DFT results

Task: estimate the r2SCAN result for a (010) slab of orthorhombic scandium zirconium germanide ScZrGe4 (Amm2) (d_slab = 5.7 Å).
Answer: mean nearest-neighbour distance 2.644 angstrom, separation of the film's two opposite outermost atomic planes 3.948 angstrom and closest atom–atom distance 2.435 angstrom

Task: estimate the PET-MAD-S 1.6 (machine-learned potential) result for an Ir-for-Y substitution (Ir_Y) in triclinic Y2C3N6 (P-1) (substituted fraction x = 1/6).
Answer: substitution energy 8.8 eV

Task: estimate the Stillinger-Weber (force field) result for orthorhombic ordered Cd0.8Zn0.2S (Imm2).
Answer: polycrystalline shear modulus in the Voigt-Reuss-Hill approximation 37.12 GPa, aggregate Young's modulus Y (VRH) 93.11 GPa, Voigt-Reuss-Hill Poisson ratio ν_VRH 0.254, longitudinal sound speed in the polycrystalline material 4.883 km/s, aggregate shear-wave velocity VS 2.804 km/s and Debye characteristic temperature from elastic data 322.6 K

Q: What does r2SCAN+D3(BJ) give for a (100) slab of tetragonal ScZrIn intermetallic (I4mm) (d_slab = 8.2 Å)?
A: The calculated VBM–CBM gap is 0.0 eV.